DFT results

## Ga<sub>2</sub>SrBr<sub>6</sub> [R3]
G0W0 from r²SCAN (with r²SCAN's spin-orbit coupling added) results
computed G0W0+SOC direct band gap: 5.41 eV
computed G0W0+SOC direct–fundamental gap difference: 0.03 eV

## zinc metagermanate [C2/c]
G0W0 from r²SCAN (with r²SCAN's spin-orbit coupling added) results
computed G0W0+SOC direct band gap: 4.82 eV
computed G0W0+SOC direct–fundamental gap difference: 0.12 eV

## cadmium cyanamide [R-3m]
G0W0 from r²SCAN (with r²SCAN's spin-orbit coupling added) results
computed G0W0+SOC direct band gap: 4.17 eV
computed G0W0+SOC direct–fundamental gap difference: 0.00 eV

## Nb<sub>3</sub>Cl<sub>7</sub> [Cmce]
G0W0 from r²SCAN (with r²SCAN's spin-orbit coupling added) results
computed G0W0+SOC direct band gap: 1.84 eV
computed G0W0+SOC direct–fundamental gap difference: 0.00 eV